First-principles data

Q: What does r²SCAN give for hexagonal AlN (P63mc) in which Si substitutes for 1.39% of the Al (dopant concentration 6.7×10²⁰ cm⁻³) (periodic array of neutral dopants, at the undoped r2SCAN lattice, a competing form, site symmetry 3m) (remark: not checked against measurements)?
A: The energy relative to the preferred form with site symmetry m is 0.15 eV, the average bond length around Si is 1.780 Å, the minimum nearest-neighbor bond length d_min of Si is 1.779 Å, the largest distance from Si to a nearest neighbor is 1.783 Å and the distance of Si from the ideal lattice position is 0.01 Å.